According to vdW-DF3-opt2, As1 I1 Te1 (P3m1) has a formation energy of -0.1 eV per atom.
At the GGA-PBE level, Ir1 Rh3 (Pmma) shows a formation energy of 0.0 eV per atom.
At the r²SCAN level, ilmenite-type KSbO3 shows a formation energy of -1.8 eV per atom.
According to r²SCAN+rVV10, half-Heusler HfRhSb has a formation energy of -1.1 eV per atom.
According to r²SCAN+rVV10, 3R-LaCuO2 has a formation energy of -2.5 eV per atom.
At the r²SCAN level, rocksalt ScO (no spin) shows a formation energy of -3.1 eV per atom.
According to r²SCAN, In1 Pd2 Th2 (P4/mbm) has a formation energy of -0.8 eV per atom.
According to optB88-vdW, ordered AlSe0.5S0.5 (R3m) has a formation energy of -0.9 eV per atom.